Computed values

WVZr (space group P4/nmm, No. 129) / DFT-r2SCAN / phonon contribution to the basal-plane electrical resistivity at 300 K 41.72 μΩ·cm / phonon-induced electrical resistivity in the c direction at 300 K 83.35 μΩ·cm / dimensionless electron–phonon coupling λel-ph 1.128 / electron mean free path λ (300 K) 2.154 nm
Al2GaZnMg (space group I4mm, No. 107) / DFT-r2SCAN / phonon contribution to the basal-plane electrical resistivity at 300 K 7.149 μΩ·cm / phonon-induced electrical resistivity in the c direction at 300 K 22.12 μΩ·cm / dimensionless electron–phonon coupling λel-ph 0.412 / electron mean free path λ (300 K) 15.75 nm
Ga3Zn3Hf (space group R-3m, No. 166) / DFT-r2SCAN / phonon contribution to the basal-plane electrical resistivity at 300 K 18.98 μΩ·cm / phonon-induced electrical resistivity in the c direction at 300 K 27.29 μΩ·cm / dimensionless electron–phonon coupling λel-ph 0.416 / electron mean free path λ (300 K) 9.262 nm
AlGa2Zr6 (space group P-62m, No. 189) / DFT-r2SCAN / phonon contribution to the basal-plane electrical resistivity at 300 K 174.8 μΩ·cm / phonon-induced electrical resistivity in the c direction at 300 K 67.42 μΩ·cm / dimensionless electron–phonon coupling λel-ph 0.765 / electron mean free path λ (300 K) 1.542 nm